Q: What does r2SCAN+rVV10 give for the reaction [C4H9O3P]H* + RuO4 → [C4H9O3P]ORuO2(OH)* at a full inhibitor layer of butylphosphonic acid (bound by BuPO3H2 + OH* → PC4H10O3* + H2O; 0.7 per nm²) on methylated amorphous SiO2 (a model of SiOCH), with 2.8 Si-CH3 and 1.4 OH per nm² (1.45 nm² cell) (remark: not checked against measurements; one patch of a glass that a learned potential made; the slab may have a lower form)?
A: The transition-state energy (relative to the separated reactants) is 0.62 eV, the activation barrier (from the adsorbed state) is 1.05 eV and the reaction energy (from the separated reactants to the adsorbed products) is -1.52 eV.